Computed values

| Formula | Case | Theory | Remark | Isotropic ²⁹Si hyperfine coupling a [MHz] | Axial ²⁹Si hyperfine coupling b (A∥ = a + 2b) [MHz] |
|---|---|---|---|---|---|
| elemental silicon | C interstitial next to a substitutional Au impurity, charge -2, spin 1/2, about Cs symmetry, nucleus: Si with 4 Si at 2.30 to 2.36 Å, 3.35 Å from the atom with the most spin, mean of 2 alike | HSE06 | the isotropic part lacks core polarization | -47.3 | -5.98 |